Simulation summary

When La2Y2O4TeSe [Amm2] (+2% biaxial strain in the (001) plane) is calculated with DFT (r2SCAN), the lattice constant a is 5.734 Å, the lattice constant b is 5.734 Å, the lattice constant c is 12.52 Å, the density is 5.857 g/cm³, the mean distance to the nearest neighbour is 2.526 Å and the shortest distance from Y to its first shell of neighbours is 2.259 Å.
When tetragonal Pt5Cr [P4/mmm, No. 123] is calculated with DFT (PBEsol), the volume is 14 Å³ per atom.
When monoclinic Ga2In2SSe3 [Pm, No. 6] (-2% biaxial strain in the (001) plane) is calculated with r²SCAN+D3(BJ), the longest distance from S to its first shell of neighbours is 2.545 Å and the strain normal to the (001) plane is 1.250 %.
When trigonal Sn2Ag2LaSr [P-3m1, No. 164] (on the lattice of SrLaAg2Ge2) is calculated with DFT (PBEsol), the calculated band gap is 0.0 eV.
We ran hybrid DFT (HSE06) on cubic CoRuHfSi [F-43m, No. 216] and found that its net moment is 0.2 μB per atom.
We ran rVV10 on trigonal Ru4S3OCl4 [P3m1, No. 156] and found that its net moment is 0.1 μB per atom.
We ran hybrid DFT (HSE06) on Hf2PdSi2 [Immm] (at 4.5 GPa) and found that its calculated band gap is 0.0 eV.
We ran DFT (r2SCAN) on cubic TaBaO3 [Pm-3m, No. 221] (on the lattice of BaScO3) and found that its electron-phonon coupling constant λ is 0.272 and its electrons' mean free path at 300 K is 11.04 nm.